DFT results

With r2SCAN+rVV10, we obtain for Ca2P2O7 (space group C2/c) a density of 3.01 g/cm³, an energy above competing phases of 25 meV/atom and a cohesive energy of 5.89 eV/atom. In the lab, Ca2P2O7 (phase not stated) shows a density of 3.09 g/cm³ (288 to 298 K). Calculations on orthorhombic Bi1 Ga1 O3 (space group Cmc21, orthorhombic) with r2SCAN yield a density of 8.38 g/cm³ and a cohesive energy of 4.37 eV/atom. Calculations on Tb2Co7B3 (space group P6/mmm) with r2SCAN yield a density of 9.17 g/cm³, an energy above competing phases of 38 meV/atom and a states at Fermi level of 0.49 per eV per atom. Calculations on tetragonal Ag1 Cu2 Nb1 Te4 (space group P-42m, tetragonal) with r2SCAN+rVV10 yield a density of 6.31 g/cm³, an energy above competing phases of -3 meV/atom and a cohesive energy of 3.84 eV/atom.